Computed values

crystal	symmetry	theory	result
Pd$_3$NiCaO$_8$	R$\bar{3}$m	r²SCAN+U	ab-plane hole mass 3.8 m_0; hole eff. mass (c direction) 11 m_0
HfEr$_2$K$_2$Se$_6$	C2/m	r²SCAN+rVV10	volume per atom 29.0 Å3/atom
NbMnGa	Imma	r2SCAN	formation enthalpy -0.31 eV atom⁻¹
Al$_5$PdRhCa	Imm2	r2SCAN	shear modulus 34.8 GPa; modulus of elasticity in tension 92.2 GPa; Poisson's ratio (μ) 0.32; crystal density 4.43 g cm⁻³; hydrostatic bulk modulus 85.5 GPa; universal elastic anisotropy (A$_U$) 0.88